| Formula | Space group | Functional | Result |
|---|---|---|---|
| monoclinic titanium tantalum nitride Ti$_{5}$TaN$_{6}$ | C2/m | DFT-r2SCAN | interband ε2 (0.5 eV) 37; interband ε2 (0.75 eV) 15; interband ε2 (1 eV) 6.9; interband ε2 (1.25 eV) 4.9; interband ε2 (1.5 eV) 3.6; interband ε2 (2 eV) 2.0 |
| monoclinic lanthanum platinum germanide La$_{2}$PtGe | P2$_{1}$/m | DFT-r2SCAN | interband ε2 (3 eV) 9.3; interband ε2 (5 eV) 9.4 |
| tetragonal strontium platinum aluminum silicide SrPt$_{2}$AlSi | I$\bar{4}$m2 | DFT-r2SCAN | interband ε2 (0.5 eV) 56; interband ε2 (0.75 eV) 41; interband ε2 (1 eV) 24; interband ε2 (1.25 eV) 22; interband ε2 (1.5 eV) 28; interband ε2 (2 eV) 13 |
| rhombohedral Ca-Zn-Al compound Ca$_{2}$Zn$_{12}$Al$_{5}$ | R$\bar{3}$m | DFT-r2SCAN | interband ε2 (3 eV) 15; interband ε2 (5 eV) 3.4 |
| tetragonal hafnium zirconium titanium nitride HfZr$_{2}$TiN | P4/mmm | DFT-r2SCAN | interband ε2 (3 eV) 15; interband ε2 (5 eV) 7.9 |
| tetragonal Pd-Au-Zn compound PdAuZn$_{6}$ | P4/mmm | DFT-r2SCAN | interband ε2 (0.5 eV) 106; interband ε2 (0.75 eV) 30; interband ε2 (1 eV) 12; interband ε2 (1.25 eV) 12; interband ε2 (1.5 eV) 16; interband ε2 (2 eV) 14 |
| tetragonal Sc-Hf-Zn compound ScHf$_{4}$Zn$_{5}$ | P4/mmm | DFT-r2SCAN | interband ε2 (3 eV) 14; interband ε2 (5 eV) 7.4 |
| HfRhCu2 | I4/mmm | DFT-r2SCAN | interband ε2 (0.5 eV) 20; interband ε2 (0.75 eV) 7.5; interband ε2 (1 eV) 5.0; interband ε2 (1.25 eV) 6.9; interband ε2 (1.5 eV) 9.8; interband ε2 (2 eV) 20 |
| tetragonal Ta-Pd-Au compound Ta$_{3}$Pd$_{7}$Au$_{2}$ | I4/mmm | DFT-r2SCAN | interband ε2 (0.5 eV) 24; interband ε2 (0.75 eV) 19; interband ε2 (1 eV) 16; interband ε2 (1.25 eV) 17; interband ε2 (1.5 eV) 18; interband ε2 (2 eV) 25 |
| monoclinic La-Cu-Ag compound LaCuAg$_{2}$ | C2/c | DFT-r2SCAN | interband ε2 (0.5 eV) 62; interband ε2 (0.75 eV) 37; interband ε2 (1 eV) 30; interband ε2 (1.25 eV) 22; interband ε2 (1.5 eV) 17; interband ε2 (2 eV) 16 |
| tetragonal Rh-Ir-Zn compound Rh$_{3}$IrZn$_{4}$ | P4/mmm | DFT-r2SCAN | interband ε2 (0.5 eV) 30; interband ε2 (0.75 eV) 17; interband ε2 (1 eV) 11; interband ε2 (1.25 eV) 7.8; interband ε2 (1.5 eV) 6.8; interband ε2 (2 eV) 8.4 |
| rhombohedral Sc-Ag-Zn compound ScAg$_{6}$Zn$_{8}$ | R$\bar{3}$ | DFT-r2SCAN | interband ε2 (0.5 eV) 106; interband ε2 (0.75 eV) 72; interband ε2 (1 eV) 70; interband ε2 (1.25 eV) 51; interband ε2 (1.5 eV) 33; interband ε2 (2 eV) 20 |
| tetragonal Cr-Fe-Al compound CrFeAl | I4mm | DFT-r2SCAN | interband ε2 (3 eV) 16; interband ε2 (5 eV) 9.3 |
| tetragonal In$_{2}$Cd$_{2}$PtIrLi$_{2}$ | P$\bar{4}$m2 | DFT-r2SCAN | interband ε2 (0.5 eV) 41; interband ε2 (0.75 eV) 35; interband ε2 (1 eV) 23; interband ε2 (1.25 eV) 13; interband ε2 (1.5 eV) 7.5; interband ε2 (2 eV) 6.7 |
| orthorhombic La$_{3}$O$_{2}$N | Fddd | DFT-r2SCAN | interband ε2 (0.5 eV) 7.4; interband ε2 (0.75 eV) 1.9; interband ε2 (1 eV) 0.70; interband ε2 (1.25 eV) 0.33; interband ε2 (1.5 eV) 0.18; interband ε2 (2 eV) 0.49 |
| orthorhombic Pd-Sn-Bi compound Pd$_{2}$SnBi | Pmmn | DFT-r2SCAN | interband ε2 (3 eV) 8.2; interband ε2 (5 eV) 5.2 |
| cubic Mg-Zr-Ru-Ir compound MgZrRuIr | F$\bar{4}$3m | DFT-r2SCAN | interband ε2 (0.5 eV) 46; interband ε2 (0.75 eV) 31; interband ε2 (1 eV) 18; interband ε2 (1.25 eV) 23; interband ε2 (1.5 eV) 25; interband ε2 (2 eV) 14 |
| rhombohedral Fe-Ga compound Fe$_{3}$Ga$_{2}$ | R$\bar{3}$m | DFT-r2SCAN | interband ε2 (0.5 eV) 64; interband ε2 (0.75 eV) 39; interband ε2 (1 eV) 29; interband ε2 (1.25 eV) 27; interband ε2 (1.5 eV) 30; interband ε2 (2 eV) 23 |
| OsO2 | Pa-3 | DFT-r2SCAN | interband ε2 (3 eV) 0.24; interband ε2 (5 eV) 6.5 |
| V2Ni4Pt3 | C2/m | DFT-r2SCAN | interband ε2 (0.5 eV) 92; interband ε2 (0.75 eV) 59; interband ε2 (1 eV) 55; interband ε2 (1.25 eV) 61; interband ε2 (1.5 eV) 67; interband ε2 (2 eV) 46 |
| Ca2LaZn9 | R-3m | DFT-r2SCAN | interband ε2 (3 eV) 7.3; interband ε2 (5 eV) 7.2 |
| tetragonal scandium iridium aluminum boride Sc$_{2}$Ir$_{5}$AlB$_{2}$ | P4/mbm | DFT-r2SCAN | interband ε2 (0.5 eV) 41; interband ε2 (0.75 eV) 19; interband ε2 (1 eV) 17; interband ε2 (1.25 eV) 22; interband ε2 (1.5 eV) 20; interband ε2 (2 eV) 19 |
| orthorhombic Y-Ni-Sn compound Y$_{2}$NiSn$_{4}$ | Amm2 | DFT-r2SCAN | interband ε2 (0.5 eV) 53; interband ε2 (0.75 eV) 33; interband ε2 (1 eV) 25; interband ε2 (1.25 eV) 21; interband ε2 (1.5 eV) 23; interband ε2 (2 eV) 23 |
| TiPdCuAl | F-43m | DFT-r2SCAN | interband ε2 (3 eV) 11; interband ε2 (5 eV) 13 |